antipolar orthorhombic (Pbca) HfO2 with Sn on 6.25% of the cation sites and uncompensated vacancies on 3.12% of the O sites (stress-free, one quasi-random Hf30Sn2O62 cell) was studied in LDA (remark: not checked against measurements), where its shortest pseudocubic lattice parameter equals 4.930 angstrom, its median of the three pseudocubic lattice parameters equals 5.026 angstrom and its pseudocubic long-axis length equals 5.182 angstrom.
the gas-phase dissociative electron attachment e⁻ + nPrNH2 → CH3CH2CH2NH⁻ + H (parent molecule: propylamine) was studied in PBE0-D3(BJ)//ωB97X-D3(BJ) (remark: not checked against measurements), where its thermochemical threshold E_th(0 K) equals 3.59 eV.
Within PBE0-D3(BJ)//ωB97X-D3(BJ), the gas-phase ion-pair formation e⁻ + MgCl(NHMe) → MgCl⁻ + NHMe⁺ (rearranged) + e⁻ (remark: not checked against measurements) is found to have a thermochemical threshold E_th(0 K) of 7.49 eV.
the electron-induced dipolar dissociation of gaseous La(SH)₃ into La(SH)₂⁺ and SH⁻ was studied in B2GP-PLYP-D3(BJ)//ωB97X-D3(BJ) (remark: not checked against measurements), where its thermochemical threshold E_th(0 K) equals 7.44 eV.
Within harmonic transition-state theory on RPBE//rev-vdW-DF2, CH₂CH* dissociation to CH₂C* + H* at the (111) surface of rhodium is found to have a 200 °C forward rate constant, log10(k/s⁻¹) of 12.1, a 300 °C forward rate constant, log10(k/s⁻¹) of 12.3, a 400 °C forward rate constant, log10(k/s⁻¹) of 12.4 and a log10 of the reverse rate coefficient in s⁻¹ per surface site at 300 °C, for unit coverages of the reacting species of 7.8.
An O atom (bonded to 1 Ga and 3 Zn; 2.95 Å from the defect) at interstitial H (charge -1; as a hydroxyl; nearest metals Zn at 2.4 Å, Zn at 2.4 Å, Zn at 2.6 Å, Ga at 2.7 Å and Ga at 2.8 Å) in amorphous InGaZnO_x (In/Ga/Zn molar ratio 1/3/6) was studied in LAK on r2SCAN geometries (remark: such values missed their lab check; a learned potential made the glass; metals trap two of the electrons, and in HSE06 such forms are almost never as stable as charge +1; includes a lasting rearrangement of the glass), where its ¹⁷O quadrupole coupling constant (C_Q) equals 2.39 MHz.
a vacuum-separated HfO₂ (001) slab containing 6 cation planes and constructed from the tetragonal structure (space group P42/nmc) (hkl in the 3.6 × 3.6 × 5.2 Å cell setting, 1 HCl/25 Å² adsorbed on each face) was studied in PBEsol on r2SCAN+rVV10 geometries (remark: not checked against measurements; the film left that phase as it relaxed, and what it became depends on the search; sensitive to the arrangement of H), where its absolute value of the vacuum-level discontinuity across the film equals 0.22 eV.
Within PBEsol, silicon-on-tantalum-site plus tantalum monovacancy pair in tetragonal Ta₂Si (ditantalum silicide) [No. 140] (remark: the same calculation in r2SCAN missed its lab check on diffusion in compounds) is found to have an effective energy of formation of the defect at 300 °C, stoichiometric crystal of 4.61 eV.